Computed values

monoclinic Na2Pd(NO3)4 (100) surface (space group P21/c), top layer O, then O and N, from the bulk band edges; DFT-r2SCAN; conduction band minimum below the vacuum level 4.20 eV
monoclinic LaP5 (lanthanum pentaphosphide) (space group P21/m), (010) surface plane, top layer 2 P, then P, from the bulk band edges; DFT-r2SCAN; conduction band minimum below the vacuum level 4.62 eV
MnP-type platinum silicide, isolated In solute atom; DFT-r2SCAN (remark: it replaces Si); solution enthalpy at the solid solubility limit 0.26 eV; solute relaxation volume 6.9 Å³ per solute atom
Sc0.1In0.9NbO4 (space group P2/c), disordered solid solution; DFT-r2SCAN; formation energy per atom -2.59 eV/atom
orthorhombic CaY3In2 (100) surface (space group Pmma), top layer CaY, then Y2In2; DFT-r2SCAN; work function 2.33 eV
cubic yttrium oxide, Y-site Zr; PBE0; (+1/0) donor level above the valence band 5.52 eV; (0/−1) acceptor level above the valence band 5.71 eV
rutile tin dioxide (space group P42/mnm), Sn-site Al adjacent to Sn-site Nb; PBE0; pair binding energy (Al_Sn× + Nb_Sn• -> (Al_Sn–Nb_Sn)•, isolated defects minus complex) 0.15 eV; pair binding energy (Al_Sn′ + Nb_Sn• -> (Al_Sn–Nb_Sn)×, isolated defects minus complex) 0.52 eV
hexagonal GeNb3O6 (0001) surface (space group P63/mcm), top layer half a plane of Ge, then 3 O; DFT-r2SCAN; scalar surface stress ½ Tr f (positive if tensile) 0.1 N/m
triclinic Y3BiO7 (space group P-1), O-site Cl, 2i, frac. coords. 0.07 0.65 0.62, atomic μ fixed by the host's decomposition phases; r2SCAN with HSE06 band edges (remark: further charges may be stable); defect formation energy at the valence band maximum (q = +1) 0.94 eV; defect formation energy at the valence band maximum (q = 0) 2.82 eV; defect formation energy at the valence band maximum (q = -1) 4.62 eV
monoclinic zirconia, O-site C adjacent to the F interstitial; DFT-HSE06 (remark: C_O–F_i can rearrange into a lower defect; F_i can rearrange into a lower defect); pair binding energy (C_O′′ + F_i′ -> (C_O–F_i)′′′, isolated defects minus complex) -0.15 eV
tetragonal La2Ir3PtAl4 (100) surface (space group P-4m2), top layer LaIr2Al2, then LaIrPtAl2 and, on the other side, top layer LaIrPtAl2, then LaIr2Al2; DFT-r2SCAN; surface energy averaged over both terminations 1.52 J/m^2; mean tensile surface stress τ (in-plane average) 1.9 N/m
tolovkite (IrSbS) (space group P213), (111) surface, ending in 3 Sb over S; DFT-r2SCAN; work function 4.61 eV